Simulation summary

Compound & Case & Theory & Remark & Infrared intensity per cell for polarization perpendicular to the surface [km/mol] \\
\hline
(101) surface of α-cristobalite SiO2 with 4.9 Q³ silanols/nm² & band of the Si-O stretch of OH bonded to Si (mixed with the motion of the slab's own bonds; bend of OH bonded to Si; the higher in wavenumber of 2 such; 6 modes per cell) at the reacting site after the step Zr-O-H* + HfCl4 → Zr-O-HfCl3* + HCl (earlier: ZrCl4 binds at O-H and loses Cl as HCl, then H2O replaces the grafted group's Cl with OH, releasing HCl (three times)), cell area 1.6 nm² & DFT (PBEsol) & not checked against measurements; the product may have lower forms & 67 \\